## C<sub>8</sub>Si<sub>7</sub>Ta (R3m, rhombohedral)
GGA-PBE results
remark: doubtful
electronic density of states near the Fermi level (within about 0.4 eV): 0.170 states/eV per atom

## Ag4Sb4Se7S (R3m)
SevenNet-l3i5 (machine-learned potential) results
formation energy: -0.18 eV/atom